Computed values

monoclinic Mn(SeO3)2 (manganese(IV) selenite) (P2_1/c) was studied in r²SCAN+rVV10, where its net spin moment equals 0.00 Bohr magnetons per atom. VFePt2 (P4/mmm) was studied in DFT-PBE, where its mean atomic volume equals 14.1 A^3/atom. tetragonal CaFe2Os2B4 (P-4) was studied in DFT-PBE, where its net spin moment equals 0.24 Bohr magnetons per atom. tetragonal C8H20NCl5 (P-42m) was studied in r²SCAN+D4, where its crystal density equals 1.42 g/cm3 and its energy relative to the most stable decomposition products equals 153 meV atom⁻¹. Within DFT (r2SCAN), tetragonal TaW2Tc (I-4) is found to have a net spin moment of 0.00 Bohr magnetons per atom. Within r²SCAN+U, rhombohedral Mn2TiMoO6 (R3) is found to have a mean atomic volume of 11.1 A^3/atom. tetragonal AgMoF4 (I4_1md) was studied in r²SCAN+U, where its formation energy per atom equals -2.21 eV/atom. orthorhombic RbCu2TaTe4 (Ama2) was studied in DFT-PBE, where its formation energy per atom equals -0.46 eV/atom. monoclinic Mg(SO3F)2·4H2O (C2/m) was studied in r²SCAN+rVV10, where its formation energy per atom equals -1.51 eV/atom. hexagonal HfTiTaB6 (P6_3/mmc) was studied in DFT (r2SCAN), where its crystal density equals 9.50 g/cm3, its energy relative to the most stable decomposition products equals 15 meV atom⁻¹, its cohesive energy of the solid equals 7.21 eV/atom and its density of states at the Fermi energy equals 0.20 per eV per atom. Within DFT-PBE, Zr3FeOs5 (R-3m) is found to have a formation energy per atom of -0.37 eV/atom. Within DFT (r2SCAN), orthorhombic Y3SbTe2Cl2 (Cmmm) is found to have a formation energy per atom of -1.90 eV/atom. orthorhombic HoMgCu2Zn2 (Imm2) was studied in DFT-PBEsol, where its formation energy per atom equals -0.27 eV/atom. hexagonal NaLa3I4 (P6_3mc) was studied in r²SCAN+rVV10, where its maximum local magnetic moment equals 0.18 μB, its μ_0M equals 0.07 T, its unsigned degree of spin polarisation at E_F equals 45 % and its FM stabilisation energy against the most favourable competing order equals 10 meV per magnetic atom. Within DFT (r2SCAN), monoclinic Na4Mn4P3N (C2/m) is found to have a theoretical direct band gap of 0.82 eV. Within r²SCAN+rVV10, orthorhombic Ge2SeS (Pmn2_1) is found to have a mean atomic volume of 22.4 A^3/atom. Within hybrid DFT (HSE06), rhombohedral Pb2LuNbO6 (R3) is found to have a theoretical VBM–CBM gap of 3.99 eV. Within rev-vdW-DF2, rhombohedral Pb2TeBr2 (R-3m) is found to have a theoretical ΔE (lowest direct gap − fundamental gap, free-standing 1L) of 0.00 eV, an ionisation energy of a free-standing layer of 6.54 eV, a vacuum-level shift from one side of a freestanding layer to the other of 0.00 eV, a theoretical band gap shift of the free-standing single layer relative to the bulk of 0.21 eV and a net magnetic moment per unit area of a freestanding monolayer of 0 μB per nm². Within DFT (r2SCAN), tetragonal YIr4B4 (P4_2/nmc) is found to have a crystal density of 13.93 g/cm3, a cohesive energy of the solid of 6.93 eV/atom and a density of states at the Fermi energy of 0.368 per eV per atom. rhombohedral Li8MgGe (R-3m) (non-spin-polarized) was studied in DFT-PBE, where its formation energy per atom equals -0.15 eV/atom. triclinic Cu(NO3)2 (copper(II) nitrate) (P-1) was studied in DFT-PBEsol, where its maximum local magnetic moment equals 0.51 μB and its μ_0M equals 0.00 T. Within DFT (r2SCAN), hexagonal TiMnP (P-62m) (non-spin-polarized) is found to have a crystal density of 6.03 g/cm3, a cohesive energy of the solid of 4.70 eV/atom and a density of states at the Fermi energy of 0.719 per eV per atom. tetragonal FeB2O4 (I-42d) was studied in r²SCAN+U, where its crystal density equals 3.58 g/cm3 and its energy relative to the most stable decomposition products equals -3 meV atom⁻¹. tetragonal CuTeI (P4_1) was studied in r²SCAN+rVV10, where its theoretical VBM–CBM gap equals 0.84 eV. Experimentally, CuTeI (I41/amd) has an optical gap of 1.4 eV (single crystal, 298 K, spectral reflectance). tetragonal TlCuS (P4/nmm) was studied in hybrid DFT (HSE06), where its theoretical direct band gap equals 1.39 eV. Within DFT (r2SCAN), cubic Sc2NiRh (Fm-3m) is found to have a bulk modulus K of 132 GPa. monoclinic TlPbCr3Se6 (C2) was studied in r²SCAN fit to orders, where its width of the magnon spectrum from mapping the energies of magnetic orders onto a spin model equals 78 meV and its paramagnetic Curie temperature θ_p by total-energy mapping of magnetic orders equals 299 K. orthorhombic Sr2Co2O5 (Cmcm) was studied in r²SCAN+U, where its theoretical direct band gap equals 1.92 eV. Within hybrid DFT (HSE06), orthorhombic Ag5BiS4 (Cmc2_1) is found to have a theoretical VBM–CBM gap of 1.32 eV. Within r²SCAN+U, orthorhombic MnV2O5 (Cmcm) is found to have a crystal density of 3.73 g/cm3 and an energy relative to the most stable decomposition products of 15 meV atom⁻¹. Within hybrid DFT (HSE06), orthorhombic RbH2SBr (Pmma) is found to have a theoretical VBM–CBM gap of 5.33 eV. hexagonal Sc3CoRuGa4 (P-6) was studied in DFT (r2SCAN) (remark: the magnetic order is undecided), where its maximum local magnetic moment equals 0.82 μB, its μ_0M equals 0.00 T, its unsigned degree of spin polarisation at E_F equals 0.0 % and its FM stabilisation energy against the most favourable competing order equals -3 meV per magnetic atom.